r²SCAN-D4//ωB97X-D3(BJ) run on ligand-exchange pathway from TaF5 + BCl3 to TaClF4 + BCl2F in the gas phase (remark: not checked against measurements) finished: H(products) − H(reactants) at 298 K = -29.9 kJ/mol
RPBE//rev-vdW-DF2 run on bond scission of adsorbed SiCl3CH3 that gives SiCl2CH3* and Cl* on nickel (111) (remark: the reactant is unbound in this method, so this means little) finished: intrinsic activation energy of the surface step, from the adsorbed reactant = 0.92 eV
CCSD(T) with measured sublimation enthalpies and rev-vdW-DF2's formation energy of the solid run on the reaction 2 RuCl4(g) + 7 SiH4(g) → Ru2Si3(s) + 4 SiCl2(g) + 14 H2(g) finished: ΔH_298K for the reaction = -9.87 eV
PBEsol ΔSCF on r²SCAN geometries run on zinc-blende SiGe (space group F-43m), Ga on Si's site next to Sb on Si's site, an ordered alloy, charge 0, atom: Ge with 2 Si at 2.38 Å, 1 Ga at 2.41 Å and 1 Sb at 2.61 Å, 2.4 Å from the defect (remark: such values missed their lab check; one k-point can split like atoms by about 0.3 eV) finished: Ge 2p binding energy shift with respect to the pristine bulk = -0.08 eV
optB88-vdW//rev-vdW-DF2 run on reaction Ir(acac)(CO)* → Ir(acac)* + CO* on Al/Ir-terminated IrAl(110), acac: acetylacetonate (remark: this method puts whole depositions too far uphill) finished: reaction energy E_rxn, non-interacting separate adsorbates = 0.15 eV
r²SCAN+rVV10 run on TiN(111) surface with a full O monolayer at bulk-continuation N sites, one in three O present as O-H, reaction O-H* + MoF6 → O-MoF5* + HF, 0.93 nm² of surface per supercell finished: dTS(H–F) of the bond formed in the reaction = 1.45 Å, dTS(Mo–O) of the bond formed in the reaction = 2.40 Å, O–H separation at the saddle point for the bond that breaks = 1.02 Å, Mo–F separation at the saddle point for the bond that breaks = 1.98 Å, lower bound on the imaginary frequency of the transition state = 71 cm-1, zero-point vibrational energy (ZPVE) correction to the transition-state energy vs separated reactants = -0.05 eV
ωB97X-D3(BJ) run on gaseous TiH3, name: titanium trihydride finished: ω_1 (harmonic, 6 modes in ascending order) = 128 cm-1, ω_2 (harmonic, 6 modes in ascending order) = 646 cm-1, ω_3 (harmonic, 6 modes in ascending order) = 646 cm-1, ω_4 (harmonic, 6 modes in ascending order) = 1687 cm-1, ω_5 (harmonic, 6 modes in ascending order) = 1687 cm-1, ω_6 (harmonic, 6 modes in ascending order) = 1736 cm-1
DD-PBE0 on HSE06 geometries run on Si, interstitial Y atom, charge +1, spin 1, about C3v symmetry, nucleus: Y with 10 Si at 2.56 to 2.87 Å, part of the defect and with the most spin (remark: the ground state is unsure) finished: site spin magnetisation (Voronoi-cell integration) = 0.294 electrons